First-principles data

monoclinic RbBS3 in P2_1/c
functional: OFR2
remark: doubtful: it includes the strain energy of another functional's geometry
heat of formation: -0.82 eV atom⁻¹

monoclinic CdZn3S4 in Cm
functional: r²SCAN
heat of formation: -0.93 eV atom⁻¹